DFT (r2SCAN) predicts that triclinic B6 Ba3 O16 Si2 (P-1) has an elastic constant C45 of -18.1 GPa, an elastic constant C46 of 3.9 GPa and an elastic constant C56 of 7.0 GPa. DFT (r2SCAN) gives Ag7Zr6F31 (R-3) an elastic constant C11 of 142 GPa, an elastic constant C12 of 80.8 GPa, an elastic constant C13 of 63.5 GPa, an elastic constant C33 of 114 GPa, an elastic constant C44 of 23.7 GPa and an elastic constant C14 of -0.9 GPa. DFT (r2SCAN) gives BaPdCu2 (R3m) an elastic constant C11 of 117 GPa, an elastic constant C12 of 46.6 GPa, an elastic constant C13 of 23.2 GPa, an elastic constant C33 of 98.0 GPa, an elastic constant C44 of 9.8 GPa and an elastic constant C14 of 3.6 GPa. r2SCAN+U gives monoclinic Al1 Ga2 O6 V1 (C2/c) an elastic constant C11 of 314 GPa, an elastic constant C12 of 121 GPa, an elastic constant C13 of 132 GPa, an elastic constant C22 of 343 GPa, an elastic constant C23 of 132 GPa and an elastic constant C33 of 351 GPa. DFT (r2SCAN) gives CaSnF6 (Fm-3m) an elastic constant C11 of 163 GPa, an elastic constant C12 of 11.2 GPa and an elastic constant C44 of 8.9 GPa. DFT (r2SCAN) predicts that cubic Al1 Pd2 Zn1 (Fm-3m) has an elastic constant C11 of 185 GPa, an elastic constant C12 of 158 GPa and an elastic constant C44 of 86.2 GPa. DFT (r2SCAN) gives Sc3Te2S2 (C2/m) an elastic constant C46 of 3.2 GPa. DFT (r2SCAN) predicts that rhombohedral Ba2 Ca1 O8 V2 (R-3m) has an elastic constant C11 of 118 GPa, an elastic constant C12 of 52.7 GPa, an elastic constant C13 of 62.6 GPa, an elastic constant C33 of 179 GPa, an elastic constant C44 of 25.5 GPa and an elastic constant C14 of -0.3 GPa.